Relaxed structures from a DFT study of these cases:
- an O vacancy with added H and F near the interface of orthorhombic Hf0.5Zr0.5O2(100) on amorphous SiO2
- an O vacancy near the interface of orthorhombic Hf0.5Zr0.5O2(100) on amorphous SiO2

They can include metastable forms and reference structures, such as a clean host or a free molecule. Learned potentials proposed many of the starting structures, and made any amorphous part.

A periodic cell (FHHf25O173Si37Zr25), relaxed in r2SCAN:
262
Lattice="11.3069 0 0 0.0483 11.343 0 0 0 25.8547" pbc="T T T"
O 11.187 10.274 0.042
O 6.733 1.069 0.162
O 2.872 6 0.163
O 4.944 7.653 0.218
O 7.268 8.843 0.232
O 9.312 1.884 0.279
O 0.345 6.779 0.298
O 4.883 4.119 0.393
O 2.453 10.916 0.38
Zr 9.115 4.125 0.944
Hf 1.092 4.974 0.939
Zr 2.428 1.852 0.955
Hf 3.561 9.287 1.036
Zr 11.301 8.603 1.182
Zr 4.652 5.84 1.291
Zr 6.841 10.692 1.272
Hf 10.473 0.622 1.442
Hf 5.923 2.786 1.357
Hf 8.237 7.409 1.385
O 8.807 10.753 1.735
O 4.26 1.612 1.772
O 10.919 3.696 1.829
O 6.604 6.21 1.843
O 1.868 8.455 1.871
O 7.699 3.337 2.425
O 2.037 3.436 2.435
O 5.32 10.109 2.399
O 0.948 1.111 2.467
O 9.913 7.946 2.547
O 8.906 5.628 2.579
O 6.495 1.042 2.743
O 3.224 5.611 2.671
O 4.17 7.943 2.654
O 11.051 10.25 2.69
O 0.711 6.15 2.925
O 7.489 8.707 2.944
O 5.301 4.054 2.994
O 3.019 10.753 3.045
O 9.799 1.635 3.112
Zr 4.606 0.536 3.62
Zr 0.277 2.879 3.622
Zr 7.073 5.145 3.649
Zr 2.434 7.357 3.621
Zr 9.28 9.723 3.72
Hf 7.962 1.84 4.02
Hf 3.445 4.112 4.027
Hf 10.321 6.33 4.012
Hf 5.659 8.625 3.958
Hf 1.268 10.913 3.991
O 3.51 2.022 4.457
O 10.351 4.27 4.513
O 5.84 6.567 4.457
O 1.258 8.825 4.497
O 8.104 11.129 4.516
O 0.524 1.32 5.049
O 5.082 10.375 5.037
O 7.314 3.591 5.059
O 2.771 5.854 5.129
O 9.59 8.126 5.051
O 1.696 3.595 5.239
O 8.489 5.865 5.221
O 6.201 1.332 5.334
O 3.963 8.123 5.266
O 10.734 10.419 5.285
O 4.707 4.295 5.711
O 0.202 6.56 5.713
O 6.982 8.849 5.665
O 2.488 11.124 5.73
O 9.186 2.05 5.761
Zr 2.331 1.845 6.298
Zr 9.132 4.122 6.301
Zr 4.602 6.389 6.287
Zr 0.095 8.673 6.283
Zr 6.878 10.931 6.293
Hf 10.395 0.676 6.624
Hf 8.145 7.473 6.591
Hf 3.676 9.727 6.621
Hf 5.891 2.921 6.663
Hf 1.391 5.187 6.666
O 6.462 6.271 7.103
O 1.954 8.601 7.122
O 4.156 1.795 7.192
O 10.972 4.025 7.176
O 8.71 10.88 7.153
O 0.857 1.189 7.641
O 9.913 8.009 7.641
O 7.659 3.481 7.723
O 3.177 5.712 7.697
O 5.427 10.293 7.677
O 8.814 5.739 7.855
O 4.311 8.037 7.873
O 11.059 10.283 7.864
O 6.539 1.229 7.973
O 2.015 3.456 7.951
O 0.783 6.339 8.338
O 7.538 8.615 8.321
O 9.796 1.805 8.43
O 5.28 4.014 8.416
O 3.078 10.867 8.393
Zr 6.985 5.276 8.921
Zr 2.531 7.514 8.885
Zr 9.22 9.815 8.911
Zr 4.77 0.697 8.984
Zr 0.204 2.951 8.968
Hf 10.239 6.511 9.184
Hf 1.237 10.925 9.181
Hf 3.472 4.102 9.342
Hf 5.733 8.783 9.304
Hf 7.961 1.968 9.35
O 5.752 6.683 9.68
O 1.234 8.868 9.651
O 10.396 4.447 9.863
O 8.171 11.3 9.868
O 3.548 2.03 9.987
O 0.617 1.309 10.195
O 2.776 5.896 10.241
O 9.647 8.238 10.241
O 5.167 10.533 10.298
O 7.362 3.761 10.419
O 8.468 6.044 10.423
O 10.707 10.494 10.432
O 3.932 8.284 10.547
O 6.212 1.538 10.646
O 1.67 3.609 10.647
O 4.723 4.367 11.036
O 0.075 6.67 10.992
O 7.06 9.005 10.955
O 9.236 2.257 11.139
O 2.257 10.94 11.151
Zr 4.528 6.49 11.44
Zr 9.092 4.335 11.511
Zr 0.2 8.767 11.468
Zr 2.217 1.676 11.573
Zr 6.824 11.035 11.687
Hf 10.202 0.562 11.777
Hf 1.289 5.354 11.779
Hf 8.301 7.641 11.857
Hf 5.953 3.112 12.107
O 6.456 6.445 12.169
O 1.907 8.353 12.286
Hf 3.42 9.644 12.317
H 0.461 1.509 12.5
O 10.917 4.016 12.548
O 8.574 11.212 12.523
O 3.093 5.836 12.784
O 9.945 8.348 12.889
O 3.527 0.996 12.97
O 8.86 5.884 13.028
O 5.258 10.443 13.129
O 11.073 10.499 13.076
O 6.15 1.339 13.157
O 7.503 3.886 13.226
O 4.678 7.808 13.192
O 1.879 3.278 13.343
O 7.355 8.362 13.55
O 4.545 3.44 13.56
O 0.894 6.074 13.628
Si 6.17 7.311 13.584
Si 4.866 0.562 13.803
Si 0.279 3.359 13.85
Si 10.408 9.386 14.079
Si 7.877 5.215 14.163
O 2.761 9.945 14.198
Si 2.365 6.219 14.252
Si 3.199 3.558 14.402
O 10.879 2.057 14.476
O 6.563 6.096 14.637
O 0.371 8.748 14.834
F 0.292 4.286 15.104
O 2.936 4.97 15.127
O 2.631 7.508 15.162
Si 1.944 8.98 15.189
O 9.265 9.639 15.202
O 4.799 0.732 15.427
O 2.877 2.409 15.503
O 8.747 4.951 15.503
O 0.26 0.13 16.015
Si 10.903 1.587 16.046
Si 4.105 1.861 16.393
O 9.483 7.328 16.444
O 9.359 1.505 16.504
O 5.032 3.195 16.59
Si 9.232 8.917 16.673
O 1.847 9.529 16.735
Si 9.386 5.755 16.78
O 0.386 2.59 17.056
O 10.771 5.068 17.239
Si 0.567 10.402 17.21
O 7.466 3.075 17.361
O 7.809 9.126 17.478
O 10.495 9.557 17.483
Si 8.644 2.1 17.825
Si 6.013 3.583 17.816
O 3.664 1.388 17.885
Si 11.066 3.708 18.068
O 8.536 5.546 18.115
O 6.03 5.147 18.252
O 0.874 11.287 18.535
O 8.051 0.862 18.659
O 9.734 2.971 18.661
Si 7.07 8.887 18.934
O 5.563 2.694 19.088
Si 7.297 5.795 19.076
O 5.445 8.997 19.172
O 0.704 4.124 19.305
Si 4.247 1.8 19.362
O 7.327 7.366 19.378
O 1.17 6.774 19.634
Si 8.433 0.03 19.987
O 7.731 9.946 19.964
Si 0.306 10.877 19.995
O 4.696 0.469 20.132
O 0.557 9.298 20.062
O 10.052 11.159 20.084
Si 1.124 5.299 20.321
O 3.058 8.549 20.327
O 3.292 2.607 20.41
O 7.472 5.024 20.48
Si 1.51 8.103 20.512
Si 4.649 8.695 20.577
O 2.614 5.05 20.87
O 0.963 0.371 21.163
O 8.019 0.914 21.25
O 5.061 4.353 21.204
O 5.199 7.372 21.341
Si 3.555 3.878 21.419
O 0.178 5.384 21.648
Si 4.665 0.086 21.711
Si 6.556 4.577 21.734
O 4.95 9.845 21.684
O 1.061 7.817 22.045
O 7.144 3.201 22.313
O 3.257 0.417 22.372
Si 7.23 1.605 22.441
O 5.773 0.917 22.543
Si 1.683 0.626 22.57
Si 0.448 6.511 22.8
O 6.479 5.726 22.877
Si 5.456 6.987 22.897
O 3.352 3.662 23.018
O 1.38 2.11 23.147
O 4.072 6.663 23.648
O 10.399 6.712 23.654
O 6.165 8.199 23.734
O 1.235 10.899 23.69
O 8.094 1.358 23.793
O 1.607 6.147 23.856
Si 2.493 2.837 24.124
Si 2.805 6.92 24.656
O 3.302 1.726 24.957
O 2.643 8.454 25.147
Si 5.883 8.675 25.237
Si 7.933 1.897 25.284
Si 10.194 6.437 25.255
Si 1.144 11.098 25.274
O 1.866 3.58 25.479
O 10.688 4.79 25.52
O 7.444 3.403 25.631
O 5.209 10.101 25.616
O 0.599 1.226 25.79
O 8.644 5.901 25.81
O 9.694 7.987 25.834

A periodic cell (FHHf25O173Si37Zr25, charge +1, net moment 1 μB), relaxed in r2SCAN:
262
Lattice="11.3069 0 0 0.0483 11.343 0 0 0 25.8547" pbc="T T T"
O 11.17 10.286 0.021
O 2.866 6.016 0.137
O 6.725 1.09 0.151
O 4.942 7.666 0.216
O 7.263 8.854 0.248
O 9.301 1.916 0.314
O 0.344 6.788 0.285
O 2.431 10.921 0.348
O 4.863 4.126 0.395
Zr 2.413 1.849 0.944
Zr 9.111 4.138 0.943
Hf 1.089 4.985 0.927
Hf 3.548 9.297 1.01
Zr 11.289 8.612 1.161
Zr 6.823 10.71 1.247
Hf 5.903 2.794 1.35
Zr 4.633 5.854 1.276
Hf 10.461 0.619 1.423
Hf 8.229 7.406 1.374
O 8.788 10.754 1.73
O 4.246 1.607 1.767
O 10.918 3.706 1.823
O 6.59 6.203 1.837
O 1.858 8.456 1.856
O 0.929 1.101 2.447
O 7.682 3.336 2.427
O 5.312 10.099 2.378
O 2.022 3.421 2.453
O 9.907 7.939 2.535
O 8.892 5.625 2.573
O 4.156 7.928 2.635
O 6.48 1.035 2.736
O 3.2 5.596 2.654
O 11.032 10.242 2.671
O 0.697 6.15 2.922
O 5.279 4.041 3.002
O 7.481 8.679 2.955
O 3.004 10.745 3.015
O 9.787 1.632 3.106
Zr 4.588 0.525 3.597
Zr 0.255 2.869 3.608
Zr 7.049 5.136 3.629
Zr 2.419 7.343 3.596
Zr 9.258 9.707 3.696
Hf 5.642 8.609 3.93
Hf 7.947 1.829 4.001
Hf 3.422 4.095 4.017
Hf 10.304 6.323 3.997
Hf 1.252 10.895 3.954
O 3.486 2.002 4.45
O 10.329 4.264 4.499
O 5.811 6.55 4.453
O 1.241 8.808 4.483
O 8.094 11.118 4.517
O 0.503 1.291 5.016
O 9.572 8.109 5.044
O 5.062 10.355 5.009
O 7.291 3.577 5.053
O 2.741 5.832 5.126
O 8.456 5.858 5.206
O 3.942 8.102 5.244
O 6.179 1.316 5.333
O 1.684 3.564 5.276
O 10.709 10.392 5.256
O 9.165 2.042 5.75
O 4.693 4.283 5.712
O 0.17 6.534 5.723
O 6.959 8.831 5.657
O 2.47 11.102 5.702
Zr 2.305 1.796 6.276
Zr 9.092 4.117 6.267
Zr 4.577 6.372 6.264
Zr 0.09 8.647 6.26
Zr 6.842 10.901 6.269
Hf 10.36 0.634 6.559
Hf 5.875 2.908 6.637
Hf 8.124 7.461 6.573
Hf 3.648 9.691 6.59
Hf 1.354 5.16 6.673
O 10.924 3.996 7.141
O 6.437 6.268 7.103
O 1.94 8.556 7.1
O 4.129 1.816 7.167
O 8.672 10.862 7.162
O 0.79 1.173 7.592
O 9.889 8.007 7.642
O 5.388 10.261 7.635
O 7.634 3.465 7.724
O 3.157 5.672 7.701
O 8.799 5.726 7.842
O 11.062 10.261 7.821
O 4.279 8.008 7.865
O 6.52 1.193 7.989
O 1.917 3.467 8.074
O 0.749 6.318 8.35
O 7.515 8.611 8.322
O 3.036 10.858 8.347
O 9.716 1.745 8.422
O 5.271 4.001 8.42
Zr 4.706 0.681 8.939
Zr 0.042 2.863 8.895
Zr 6.963 5.273 8.906
Zr 2.501 7.489 8.888
Zr 9.244 9.788 8.853
Hf 10.212 6.496 9.175
Hf 1.221 10.937 9.181
Hf 3.472 4.105 9.279
Hf 5.7 8.736 9.281
Hf 7.867 1.977 9.363
O 1.18 8.826 9.617
O 5.693 6.633 9.69
O 3.521 2.003 9.907
O 10.394 4.407 9.867
O 8.316 11.329 10.048
O 0.74 1.396 10.168
O 9.595 8.255 10.235
O 5.154 10.504 10.234
O 2.732 5.905 10.271
O 10.723 10.497 10.345
O 7.318 3.749 10.413
O 8.433 6.026 10.401
O 3.909 8.247 10.567
O 6.182 1.5 10.661
O 11.226 6.662 11.032
O 6.992 8.969 10.957
O 1.999 3.724 11.101
O 4.643 4.33 11.084
O 2.244 10.733 11.141
O 9.19 2.26 11.178
Zr 0.148 8.775 11.423
H 2.881 3.833 11.545
Zr 9.04 4.336 11.504
Zr 4.462 6.445 11.467
Hf 9.802 0.401 11.65
Zr 2.339 1.506 11.632
Zr 6.658 10.968 11.69
Hf 8.242 7.612 11.846
Hf 1.22 5.571 11.979
Hf 5.843 3.045 12.162
O 6.401 6.413 12.159
O 1.811 8.068 12.244
Hf 3.334 9.468 12.365
O 10.955 4.074 12.501
F 0.198 1.595 12.68
O 8.379 11.081 12.655
O 9.899 8.28 12.862
O 3.065 5.792 12.964
O 8.794 5.832 13.01
O 10.958 10.449 12.961
O 5.187 10.316 13.125
O 3.398 0.767 13.173
O 6.013 1.238 13.161
O 7.441 3.829 13.236
O 4.623 7.753 13.214
Si 0.282 3.041 13.529
O 1.886 3.143 13.552
Si 6.122 7.259 13.587
O 7.313 8.301 13.557
O 4.508 3.372 13.669
Si 4.804 0.404 13.887
O 0.849 5.824 13.939
Si 10.336 9.352 14.025
Si 7.812 5.167 14.161
O 2.671 9.754 14.206
Si 2.356 6.064 14.473
Si 3.195 3.423 14.574
O 6.485 6.033 14.625
O 10.823 2.621 14.824
O 0.291 8.715 14.799
O 9.201 9.651 15.134
O 2.938 4.826 15.333
O 2.531 7.402 15.331
Si 1.841 8.874 15.253
O 4.846 0.555 15.512
O 8.695 4.986 15.496
O 2.94 2.245 15.645
O 0.339 0.278 15.935
Si 11.011 1.737 16.187
O 9.483 7.372 16.432
Si 4.204 1.713 16.489
O 5.139 3.052 16.601
Si 9.182 8.964 16.624
O 9.502 1.495 16.679
Si 9.407 5.786 16.732
O 1.738 9.543 16.739
O 10.819 5.043 17.029
O 0.551 2.669 17.196
Si 0.505 10.512 17.151
O 7.563 3.074 17.398
O 7.757 9.162 17.416
O 10.417 9.695 17.4
Si 6.09 3.547 17.815
Si 8.744 2.15 17.944
O 3.788 1.285 17.995
Si 11.132 3.829 18.076
O 8.655 5.568 18.127
O 6.112 5.133 18.167
O 0.734 0.063 18.474
O 9.822 3.089 18.718
O 8.123 0.944 18.794
Si 7.086 8.91 18.904
Si 7.351 5.797 19.02
O 5.628 2.73 19.127
O 5.485 9.086 19.227
O 0.755 4.337 19.266
O 7.307 7.37 19.281
Si 4.343 1.806 19.448
O 1.342 6.904 19.666
O 7.857 9.903 19.915
O 0.648 9.394 19.984
Si 0.348 10.964 19.974
Si 8.482 0.012 20.059
O 10.105 11.214 20.215
O 4.834 0.525 20.267
Si 1.205 5.434 20.337
O 3.344 2.624 20.445
O 7.501 5.051 20.439
O 3.129 8.719 20.47
Si 1.586 8.24 20.555
Si 4.734 8.783 20.657
O 2.653 5.079 20.924
O 1.083 0.444 21.102
O 5.101 4.378 21.213
O 7.955 0.773 21.352
Si 3.598 3.903 21.449
O 5.252 7.412 21.355
O 0.196 5.524 21.609
Si 6.609 4.59 21.705
Si 4.743 0.122 21.836
O 5.11 9.893 21.785
O 1.032 7.961 22.059
O 7.222 3.207 22.246
O 3.294 0.378 22.437
Si 7.252 1.622 22.488
Si 1.723 0.651 22.556
O 5.774 1.01 22.709
Si 0.448 6.622 22.785
O 6.535 5.727 22.862
Si 5.505 6.982 22.9
O 1.43 2.138 23.133
O 3.408 3.688 23.051
O 4.113 6.664 23.647
O 10.4 6.754 23.651
O 1.198 10.935 23.654
O 8.159 1.418 23.817
O 1.622 6.217 23.81
O 6.216 8.179 23.754
Si 2.525 2.858 24.129
Si 2.83 6.939 24.629
O 3.315 1.74 24.972
O 2.664 8.473 25.125
Si 10.191 6.448 25.243
Si 5.89 8.679 25.235
Si 1.121 11.115 25.241
Si 7.934 1.928 25.301
O 1.871 3.591 25.481
O 10.684 4.801 25.512
O 7.43 3.429 25.644
O 5.213 10.11 25.595
O 0.581 1.24 25.773
O 8.64 5.908 25.8
O 9.684 7.995 25.83

A periodic cell (FHHf25O173Si37Zr25, charge -2), relaxed in r2SCAN:
262
Lattice="11.3069 0 0 0.0483 11.343 0 0 0 25.8547" pbc="T T T"
O 9.671 7.971 0.01
O 11.181 10.245 0.029
O 6.721 1.036 0.128
O 9.295 1.838 0.242
O 2.866 5.994 0.158
O 4.928 7.631 0.239
O 0.336 6.768 0.313
O 7.247 8.827 0.257
O 4.876 4.109 0.379
O 2.434 10.912 0.386
Zr 9.094 4.099 0.941
Zr 2.399 1.827 0.97
Hf 1.083 4.963 0.973
Hf 3.54 9.303 1.113
Zr 11.278 8.588 1.207
Hf 5.892 2.757 1.342
Zr 4.627 5.816 1.312
Zr 6.821 10.684 1.29
Hf 10.443 0.591 1.444
Hf 8.212 7.379 1.408
O 8.785 10.718 1.727
O 4.235 1.577 1.77
O 10.897 3.655 1.813
O 6.582 6.174 1.844
O 1.845 8.419 1.88
O 7.666 3.297 2.405
O 1.999 3.39 2.428
O 5.301 10.061 2.415
O 0.919 1.067 2.469
O 8.878 5.586 2.571
O 9.893 7.905 2.566
O 6.462 1.006 2.721
O 3.163 5.56 2.651
O 4.137 7.89 2.672
O 11.015 10.218 2.689
O 0.669 6.095 2.924
O 5.259 4.019 2.975
O 7.464 8.65 2.96
O 2.99 10.691 3.022
O 9.759 1.599 3.095
Zr 4.585 0.493 3.641
Zr 0.234 2.832 3.633
Zr 2.403 7.308 3.649
Zr 7.04 5.095 3.658
Zr 9.252 9.673 3.751
Hf 7.923 1.789 4.027
Hf 3.4 4.058 4.026
Hf 10.28 6.278 4.031
Hf 5.633 8.568 3.986
Hf 1.236 10.862 4.006
O 3.452 1.964 4.433
O 10.296 4.211 4.502
O 5.797 6.501 4.451
O 1.217 8.772 4.492
O 8.05 11.075 4.499
O 7.262 3.531 5.047
O 5.029 10.315 5.035
O 0.473 1.266 5.054
O 2.723 5.79 5.119
O 9.542 8.069 5.063
O 1.643 3.541 5.211
O 8.447 5.802 5.217
O 6.143 1.272 5.299
O 3.923 8.054 5.272
O 10.7 10.36 5.279
O 9.134 1.978 5.748
O 4.65 4.225 5.697
O 0.159 6.498 5.709
O 6.936 8.781 5.666
O 2.437 11.054 5.724
Zr 2.266 1.792 6.315
Zr 9.073 4.053 6.323
Zr 4.542 6.318 6.314
Zr 0.049 8.614 6.311
Zr 6.813 10.873 6.314
Hf 8.094 7.4 6.618
Hf 3.607 9.652 6.648
Hf 10.339 0.61 6.659
Hf 5.815 2.846 6.673
Hf 1.332 5.112 6.678
O 4.102 1.692 7.143
O 6.398 6.204 7.101
O 1.898 8.495 7.123
O 8.668 10.771 7.127
O 10.911 3.95 7.161
O 9.873 7.921 7.65
O 5.373 10.187 7.65
O 0.813 1.111 7.667
O 7.588 3.404 7.714
O 3.108 5.635 7.692
O 6.469 1.138 7.933
O 1.954 3.377 7.89
O 8.739 5.665 7.851
O 4.238 7.942 7.883
O 11.036 10.204 7.86
O 7.483 8.516 8.321
O 9.717 1.709 8.399
O 5.197 3.925 8.402
O 0.713 6.234 8.352
O 3.017 10.763 8.389
Zr 2.478 7.388 8.931
Zr 9.194 9.714 8.909
Zr 4.687 0.632 9.009
Zr 0.15 2.859 8.994
Zr 6.906 5.182 8.955
Hf 10.175 6.37 9.223
Hf 7.869 1.905 9.345
Hf 5.672 8.659 9.302
Hf 1.203 10.843 9.251
Hf 3.375 3.99 9.37
O 5.643 6.554 9.691
O 1.215 8.768 9.678
O 10.217 4.314 9.801
O 8.133 11.216 9.817
O 3.448 1.966 9.879
O 0.488 1.183 10.244
O 9.571 8.12 10.242
O 5.128 10.41 10.239
O 2.697 5.794 10.281
O 7.232 3.675 10.422
O 8.372 5.953 10.442
O 10.671 10.339 10.391
O 1.497 3.558 10.525
O 6.117 1.411 10.603
O 3.857 8.161 10.586
O 6.97 8.878 10.928
O 11.292 6.509 11.037
O 9.09 2.15 11.062
O 4.588 4.249 11.075
O 2.302 10.87 11.202
Zr 8.983 4.232 11.544
Zr 4.411 6.356 11.501
Zr 0.111 8.631 11.462
Zr 6.759 10.93 11.615
Hf 10.059 0.469 11.7
Zr 2.095 1.643 11.701
Hf 8.234 7.571 11.873
Hf 1.169 5.16 11.951
Hf 5.771 2.973 12.208
O 6.36 6.401 12.18
Hf 3.34 9.495 12.342
O 1.775 8.282 12.365
O 8.544 10.833 12.363
O 10.806 3.889 12.526
O 4.045 1.493 12.697
O 2.913 5.918 12.866
O 9.892 8.277 12.914
O 8.775 5.839 13.025
O 11.05 10.453 12.992
O 2.088 3.411 13.058
O 5.116 10.485 13.051
O 6.44 1.212 13.205
Si 0.097 2.47 13.234
O 7.425 3.842 13.231
O 4.601 7.772 13.231
H 1.642 1.023 13.409
F 9.864 1.65 13.513
O 7.271 8.327 13.545
Si 6.094 7.266 13.592
Si 5 0.631 13.722
O 4.689 3.724 13.738
O 0.69 5.912 13.803
Si 10.341 9.406 14.019
Si 7.796 5.169 14.161
O 2.733 9.899 14.226
Si 3.176 3.626 14.304
Si 2.164 6.18 14.361
O 6.503 6.073 14.656
O 0.247 2.768 14.82
O 0.275 8.838 14.878
O 9.186 9.69 15.128
O 2.792 4.939 15.185
Si 1.857 9.001 15.222
O 4.851 0.764 15.349
O 2.447 7.488 15.25
O 2.958 2.428 15.392
O 8.686 4.998 15.512
O 0.388 0.347 16.009
Si 11.265 1.901 16.12
Si 4.17 1.919 16.3
O 9.665 1.864 16.45
O 9.519 7.393 16.429
O 5.15 3.204 16.56
Si 9.21 8.986 16.599
Si 9.435 5.801 16.711
O 1.768 9.603 16.758
O 10.845 5.063 17.04
Si 0.519 10.553 17.166
O 0.695 2.703 17.33
O 7.578 3.091 17.398
O 7.774 9.161 17.398
O 10.419 9.734 17.407
O 3.71 1.464 17.812
Si 8.863 2.231 17.791
Si 6.111 3.588 17.792
Si 11.189 3.866 18.096
O 8.688 5.62 18.13
O 6.151 5.163 18.21
O 0.714 0.058 18.537
O 8.374 0.889 18.546
O 9.856 3.136 18.711
Si 7.089 8.944 18.873
Si 7.396 5.846 19.031
O 5.615 2.722 19.071
O 5.473 9.06 19.172
Si 4.26 1.868 19.3
O 0.759 4.397 19.319
O 7.355 7.423 19.319
O 1.377 6.941 19.713
Si 8.501 0.099 19.942
O 7.774 10.03 19.858
Si 0.315 10.963 20.02
O 4.634 0.519 20.09
O 0.608 9.393 20.054
O 10.073 11.181 20.314
O 3.33 2.697 20.368
Si 1.227 5.475 20.385
O 7.53 5.119 20.465
O 3.122 8.797 20.482
Si 1.594 8.275 20.603
Si 4.735 8.826 20.619
O 2.674 5.121 20.98
O 1.046 0.451 21.145
O 7.923 1.024 21.116
O 5.126 4.379 21.212
Si 3.615 3.913 21.44
O 5.216 7.467 21.361
O 0.206 5.564 21.645
Si 4.698 0.189 21.679
Si 6.621 4.662 21.717
O 5.163 9.981 21.679
O 1.07 7.98 22.115
O 7.269 3.316 22.306
O 3.292 0.388 22.395
Si 7.243 1.713 22.379
O 5.735 1.144 22.468
Si 1.724 0.651 22.582
Si 0.46 6.645 22.835
O 6.513 5.805 22.86
Si 5.462 7.041 22.91
O 3.425 3.647 23.035
O 1.429 2.136 23.154
O 8.07 1.367 23.735
O 4.084 6.68 23.65
O 10.402 6.771 23.684
O 1.234 10.922 23.681
O 6.148 8.247 23.762
O 1.621 6.216 23.852
Si 2.539 2.848 24.148
Si 2.825 6.948 24.68
O 3.321 1.72 24.977
Si 7.916 1.87 25.25
O 2.656 8.476 25.167
Si 10.186 6.43 25.277
Si 5.855 8.672 25.279
Si 1.131 11.085 25.273
O 1.878 3.58 25.487
O 10.681 4.785 25.521
O 7.433 3.376 25.606
O 5.183 10.096 25.658
O 0.58 1.212 25.785
O 8.631 5.881 25.806
